compound & space group & case & theory & remark & result \\
\hline
Ga3AlPAs3 & P3m1 & S substituting for P, 1 in 4 & HSE06 & - & computed E$_{LUMO}$ − E$_{HOMO}$ 0.000 eV \\
GeO & - & As at the O position in a sheet, 6.25% As & HSE06 & - & computed largest energy gap near the Fermi level 2.439 eV; computed E$_{LUMO}$ − E$_{HOMO}$ 0.000 eV \\
Sr3Fe2GaO9 & P-3m1 & - & r²SCAN & doubtful & spin polarization P close to the Fermi level 58.94 % \\
Zr$_{3}$Ge & #1 & neutral interstitial Zr, 32-atom cell, Zr-rich & AM05 & doubtful: it includes the strain energy of another functional's geometry & energy of formation 2.81 eV \\